| crystal | symmetry | functional | calculated energy band gap [eV] |
|---|---|---|---|
| cubic Ta4As3 | I-43d, #220 | r²SCAN | 0.0 |
| orthorhombic Al2B3O8H | Fmm2, #42 | HSE06 | 8.0 |